First-principles data

Sr3In(BO3)3 [#148] by DFT (r2SCAN) → rms atomic displacement of strontium per Cartesian direction at 298 K 0.085 Å, rms atomic displacement of indium per Cartesian direction at 298 K 0.070 Å, rms atomic displacement of boron per Cartesian direction at 298 K 0.077 Å, rms atomic displacement of oxygen per Cartesian direction at 298 K 0.094 Å